Computed values

compound	space group	method	result
BaPb4Zr2Ti3O15	Pm, #6	DFT-r2SCAN	4d orbital population per Zr atom (occupied states) 1.8; Zr 4d-band center vs. VBM (occupied states) -3.31 eV; 3d orbital population per Ti atom (occupied states) 2.0; Ti 3d-band center vs. VBM (occupied states) -3.25 eV; 2p orbital population per O atom (occupied states) 4.9; O 2p-band center vs. VBM (occupied states) -2.39 eV
LaCo2Sn2	C2/m, #12	DFT-r2SCAN	5s orbital population per Sn atom (occupied states) 1.4; Sn 5s-band center vs. EF (occupied states) -7.66 eV; 5p orbital population per Sn atom (occupied states) 3.0; Sn 5p-band center vs. EF (occupied states) -2.78 eV
PtRhS4	C2/m, #12	r2SCAN+rVV10	5d orbital population per Pt atom (occupied states) 8.2; Pt 5d-band center vs. EF (occupied states) -4.22 eV; 4d orbital population per Rh atom (occupied states) 7.8; Rh 4d-band center vs. EF (occupied states) -2.72 eV; 3p orbital population per S atom (occupied states) 4.3; S 3p-band center vs. EF (occupied states) -3.63 eV
Ni2PtTe6	C2/m, #12	r2SCAN+rVV10	5p orbital population per Te atom (occupied states) 4.2; Te 5p-band center vs. EF (occupied states) -3.71 eV